According to DFT (r2SCAN), N interstitial at the 30° Shockley partial dislocation in Si (silicon) (Fd-3m, No. 227) (Burgers vector 1/6⟨112⟩, line along ⟨110⟩, glide plane (111), core structure: glide set, with its core atoms paired along the line, one defect per 15.4 Å of line) (remark: this method missed its lab check) has a defect–dislocation binding energy at EF = EV + 0.14 eV, positive for attraction of 1.27 eV and a defect–dislocation binding energy at EF = EV + 0.73 eV, positive for attraction of 1.32 eV.